ordered In0.2Ga0.6Al0.2Sb in Cm, (010) facet, t_film = 6.6 Å
functional: GAM
remark: doubtful: it includes the strain energy of another functional's geometry
surface energy: 0.4 J/m^2